First-principles data

According to r²SCAN ΔSCF on r²SCAN+rVV10 geometries, a B atom (in BH3; bonded to 3 H, and to 3 W of the surface) of reacted B2H6 (split into BH3 (on W), BH2 (on W) and H (on W)) on pristine W(110) (surface coverage 0.88 nm⁻²) (remark: not checked against measurements; other products may be lower) has a core-level B 1s binding-energy shift (relative to B bonded to 4 H and B in gaseous B2H6, after adding the adsorbate-free surface's work function) of -3.03 eV, an initial-state part of the B 1s shift (relative to B bonded to 4 H and B in gaseous B2H6, after adding the adsorbate-free surface's work function) of 0.86 eV and a final-state (screening) part of the B 1s shift (relative to B bonded to 4 H and B in gaseous B2H6, after adding the adsorbate-free surface's work function) of -3.89 eV.
According to r²SCAN+rVV10, Zr(NMe2)4 adsorbed on fluorinated monoclinic HfO2(-111), with 18.3 F per nm² (molecular adsorption, coverage 0.76 nm⁻²) (remark: the surface is metastable, as it has a lower form; a bond of the surface opens) has a net Bader charge on the adsorbate of 0.47 e and a vacuum level shift on adsorption of -2.09 eV.
At the one-shot HSE06 on r²SCAN+rVV10 orbitals and geometries level, a slab model of the monoclinic Hf₀.₅Zr₀.₅O₂ (001) surface (P21/c, free-standing, 6 cation layers) (cations ordered in alternating Hf and Zr planes, 3 H₂O per surface, in-plane cell area 27 Å²) (remark: not checked against measurements; some molecules are loosely bound and turn easily; sensitive to the arrangement of H) shows a change in ionisation energy from the bare film (from the bulk band edge, mean of both faces) of -1.83 eV.
At the r²SCAN on r²SCAN+rVV10 geometries level, an N atom (in C8H26N4Zr; bonded to H, 2 C and Zr; donating an H bond to O; one of 2 alike) of reacted Zr(NMe2)4 (turned into C8H26N4Zr (with H2 from the slab, on O)) on a-SiO₂ with OH coverage of 4.1 nm⁻² (surface coverage 0.69 nm⁻²) (remark: one small patch, and a learned potential made the glass; the surface is metastable, as it has a lower form; other products may be lower) shows a Bader charge of N (ground state) of -1.23 e, a Bader charge of N (with the core hole, counting its charge) of -1.21 e, an adsorbate's gain of Bader electrons with the core hole (which overstates the charge transfer) of 0.08 and a range of the initial-state N 1s shifts over the like atoms (highest less lowest) of 0.20 eV.
At the PBE0-D3(BJ)//ωB97X-D3(BJ) level, the gas-phase protolysis WF6 + HN(CH3)2 → W(N(CH3)2)F5 + HF (remark: the same calculation in ωB97M-V missed its lab check on transition metals' reaction enthalpies) shows a reaction enthalpy at 298 K of 12.5 kJ/mol.
At the HSE06 level, a substitutional Mn dopant in diamond-cubic germanium (ground-state configuration in each charge state) shows a change in formation energy at a hydrostatic volume change of -1.5% (charge 0) of 37 meV, a change in formation energy at a hydrostatic volume change of +1.5% (charge 0) of -39 meV, a change in formation energy at -2% biaxial strain in the (001) plane in the most favourable orientation (charge 0) of -135 meV, a change in formation energy at -1% strain under uniaxial stress along [110] in the most favourable orientation (charge 0) of -13 meV and a change in formation energy at +1% strain under uniaxial stress along [110] in the most favourable orientation (charge 0) of -73 meV.
According to ωB97M-V//ωB97X-D3(BJ), the gas-phase dissociation Mo(OMe)⁻ → Mo + OCH3⁻ (remark: not checked against measurements) has a dissociation energy at 0 K of 2.29 eV.
According to transition-state theory on r²SCAN+rVV10, the reaction [C6H13S]* + Ru(tmm)(CO)3 → [C6H13S]Ru(tmm)(CO)2* + CO (Ru(tmm)(CO)3 = tricarbonyl(trimethylenemethane)ruthenium) at a full inhibitor layer of hexanethiol (bound by HexSH → C6H13S* + ½ H2; 5.6 per nm²) on clean (100) surface of TiN (lateral cell area 1.78 nm², under 10 Pa of gas) (remark: not checked against measurements; from a constrained structure, not a true saddle; its electronic state is in doubt; with estimated vibrations) has a Arrhenius activation energy of the reaction from the adsorbed state (250 °C) of 6.70 eV, a log10 of the prefactor of the reaction from the adsorbed state in s⁻¹ (250 °C) of 11.3 and a log10 of the rate constant of the reaction from the adsorbed state in s⁻¹ (250 °C) of -53.2.
According to transition-state theory on optB88-vdW//r²SCAN+rVV10, tetrakis(tert-butoxo)hafnium adsorbed on a full inhibitor layer of aniline (bound by aniline → C6H6N* + ½ H2; 5.4 per nm²), less one molecule per cell, on bare Cu(111) surface (lateral cell area 1.48 nm², under 10 Pa of gas) (remark: not checked against measurements; with estimated vibrations) has a log10 of the equilibrium fractional coverage by the intact molecule, ignoring reactions (250 °C) of -6.6.
At the r²SCAN-D4//ωB97X-D3(BJ) level, the gas-phase dissociative electron attachment e⁻ + OsCl → Os⁻ + Cl (remark: not checked against measurements; includes a large, rough spin-orbit shift) shows a thermochemical threshold energy at 0 K of 2.79 eV.
At the PBEsol level, SrHfO₃ (perovskite, 8 f.u. cell, 6 Ba in place of Sr) (one special quasirandom structure relaxed to zero stress, space group P2/m, pseudocubic a ≤ b ≤ c) (remark: not checked against measurements; its symmetry isn't settled) shows a lattice constant a of 4.128 Å, a lattice constant b of 4.129 Å, a lattice constant c of 4.159 Å, a volume per formula unit of 70.88 Å³ and a mean bond angle at the anions that join octahedra of 169.7 degrees.
According to PBEsol, the rutile polymorph of TiO₂ ((100) film strained 50% of the way to the lattice of MoO2, space group C2, the ideal rutile cell's axes, single domain at 0 K and fixed strain) (remark: the same calculation in r2SCAN+rVV10 missed its lab check; its symmetry isn't settled; undoped rutile TiO2 comes out much too soft) has a permittivity between fields of ±1 MV/cm (normal to the film) of 195, a polarization induced by 1 MV/cm (normal to the film) of 17.18 μC/cm² and an energy density stored at 1 MV/cm (normal to the film) of 9.19 J/cm³.